Computed values

Si (elemental silicon), Au_Si–Crᵢ pair, charge +1, spin 1, about C3v symmetry, nucleus: Si with 4 Si at 2.34 to 2.35 Å, 4.82 Å from the atom with the most spin, mean of 3 alike; DD-PBE0 on HSE06 geometries (remark: may be spin-contaminated; the isotropic part lacks core polarization); isotropic hyperfine interaction with the ²⁹Si nucleus: -9.70 MHz; anisotropic ²⁹Si hyperfine constant b (A∥ = a + 2b): 0.70 MHz